- Ba2Au2Sn [Immm, no. 71]: LDA (VWN) density of electronic states g(E) within roughly 0.2 eV on either side of the Fermi level 0.366 states/eV per atom